DFT results

Cu(100) (clean surface), ordered monolayer of the thiol C12H26S (R-SH → RS* + ½ H2, R = dodecyl), 3.94 molecules per square nanometre, with 1 in the computational cell by rev-vdW-DF2 (remark: this kind of calculation missed its lab check; without the metal adatoms that real thiolates bind; such changes were mostly too negative) → change in work function on coating -1.50 eV